rev-vdW-DF2//r2SCAN+rVV10 gives the reaction O(surface) + H2S(g) → S(surface) + H2O(g) on initially bare bixbyite In2O3(111), after replacing 0.6 O per nm² by S (1.78 nm² surface cell) (remark: not checked against measurements) a mean reaction energy between zero coverage and this coverage of -1.24 eV.

transition-state theory on r2SCAN+rVV10 predicts that one Xe atom in borophosphosilicate glass with three B and two P to 14 Si (modelled as Si28B6P4O75) (remark: not checked against measurements; the glass is a bond-switching model; uncertain by an order of magnitude or more; a real film may be far more permeable; in some cells a lower path may be missing, or counted from a lower form of the glass) has a median log10 gas permeability over 5 cells (mol·m⁻¹·s⁻¹·Pa⁻¹, dilute limit, 25 °C) of -55.6, a median log10 gas permeability over 5 cells (mol·m⁻¹·s⁻¹·Pa⁻¹, dilute limit, 200 °C) of -40.4, a median log10 gas permeability over 5 cells (mol·m⁻¹·s⁻¹·Pa⁻¹, dilute limit, 400 °C) of -32.7 and a median log10 gas permeability over 5 cells (mol·m⁻¹·s⁻¹·Pa⁻¹, dilute limit, 900 °C) of -24.9.

PBE0-D3(BJ)/SMD//B3LYP-D4 predicts that the aqueous cleavage of the B-O bond of [B(OH)3-OSiH3]⁻ (a cluster model of borosilicate glass) by water (3 further explicit waters, in pure water, dissociative path) (remark: this method missed its lab check; the change with temperature is unreliable) has a log10 of the Eyring rate constant per bond (s⁻¹) in pure water at 80 °C of 6.4 and a log10 of the Eyring rate constant per bond (s⁻¹) in pure water at 160 °C of 6.2.

transition-state theory on optB88-vdW//r2SCAN+rVV10 gives the reaction [C2H3O2]* + Hf(NMe2)4 → NMe2* + [C2H3O2]Hf(NMe2)3* (Hf(NMe2)4 = tetrakis(dimethylamido)hafnium) at a full inhibitor layer of acetic acid (bound by AcOH + OH* → C2H3O2* + H2O; 5.4 per nm²), less one molecule per cell, on amorphous Al2O3 with 7.2 OH/nm² (1.11 nm² surface unit cell, gas-phase pressure of 10 Pa) (remark: not checked against measurements; in the adsorbed product the ligand only bridges to the surface; one patch of a glass that a learned potential made; the product can fall back, so it assumes a further step that takes 1 s; the reference layer relaxed to a lower form; the slab has a lower form; with estimated vibrations) a log10 of the net rate per site in s⁻¹ at 150 °C, ignoring competing reactions of -12.6, a log10 of the net rate per site in s⁻¹ at 250 °C, ignoring competing reactions of -11.4 and a log10 of the net rate per site in s⁻¹ at 350 °C, ignoring competing reactions of -11.6.